First-principles data

Al2GaInAs2Sb2 [Pm] | PBEsol (remark: doubtful: it includes the strain energy of another functional's geometry) | energy relative to the ordered Fmm2 structure: 4.937 meV atom⁻¹
Ga4TeSeS2 [Cm] | MACE-MPA-0 (machine-learned potential) | energy relative to the ordered Fmm2 structure: -2.121 meV atom⁻¹
Al2Ga2SbPAs2 [C2] | GFN1-xTB (tight binding) | energy relative to the ordered Fmm2 structure: 5.391 meV atom⁻¹